Task: estimate the DFT-r2SCAN result for N on O's site in amorphous InGaZnO4 (at an O site originally bonded to Ga at 1.86 Å, In at 2.17 Å, Zn at 2.18 Å, Zn at 2.19 Å) (remark: a learned potential made the glass; not checked against measurements, and a related check on crystals missed; one site in one model).
Answer: reaction energy for filling the oxygen vacancy with ½N2 (charge state 0 → -1, Fermi level at the CBM, negative if favorable) 0.42 eV and reaction energy for filling the oxygen vacancy with ½N2 (charge state +2 → -1, Fermi level at the CBM, negative if favorable) 0.85 eV